First-principles data

According to WC, a (100)-oriented surface of Hf2In5 (P4/mbm) (5.1 Å thick layer) has a theoretical band gap of 0.00 eV.

At the DFT (r2SCAN) level, Sr3MgAg8 (Cm) shows a density of states within about 0.4 eV of the Fermi level of 0.477 states/eV per atom.

According to DFT (PBEsol), Pt2Au19Cu14 (R-3) (far pair) (remark: doubtful) has an interaction energy of the pair (negative for attraction) of 0.033 eV.

According to r2SCAN-L, a sulfur substitutional on oxygen in η-carbide-type Ti3Cu3O (1 in every 4 substituted) (remark: doubtful: the average over energy may be far from the value at the Fermi level itself, and can even change the other way) has a density of states within about 0.4 eV of the Fermi level of 0.920 states/eV per atom.

At the r2SCAN+rVV10 level, the (11-20) surface of PdNi2InSb (P3m1) (6.3 Å film) shows a work function of 4.62 eV.

According to DFT (r2SCAN), the neutral fluorine vacancy (2-fold site) in TlAlF4 (C2/c) (24-atom simulation cell, with respect to the elemental phases) has a defect formation energy of 7.08 eV.

According to DFT (PBEsol), a neutral Sn interstitial in La3IrPd2Sn3 (P-62m) (27-atom cell) has a density of states within about 0.4 eV of the Fermi level of 0.390 states/eV per atom.

According to hybrid DFT (HSE06), a platinum substitutional on silicon in A15 Mo3Si (Pm-3n) (1 in every 8 substituted) has a substitution energy of 0.92 eV.

According to DFT (r2SCAN), the neutral titanium vacancy in Ti2Ir3Pt3 (Pmmm) (periodic cell with 32 atoms) has a density of states within about 0.4 eV of the Fermi level of 0.528 states/eV per atom.

According to rev-vdW-DF2, MgPt2In (I4/mmm) has a density of states within about 0.4 eV of the Fermi level of 0.300 states/eV per atom.

According to DFT (r2SCAN), the (11-20) surface of NiTeS2 (R-3m) (3.4 Å film) has a work function of 5.54 eV.

At the PBEsol+DMFT level, ZrTa2MoS8 (Pmm2) shows a theoretical band gap of 0.00 eV.

According to DFT (r2SCAN), a (010)-oriented surface of TiCu3O4 (Cm) (4.4 Å thick layer) has a density of states within about 0.2 eV of the Fermi level of 0.552 states/eV per atom.

According to DFT (PBEsol), a neutral N interstitial in Mg9In2Sn (P4/mmm) (24-atom cell, from the pure elements) (remark: doubtful) has a defect formation energy of -1.73 eV.

According to vdW-DF3-opt2, SnZnSe2 (Pmn21) has a theoretical band gap of 0.00 eV.

At the DFT (PBEsol) level, Au2InAlTe4 (I-42m) shows an energy of formation of -0.19 eV per atom.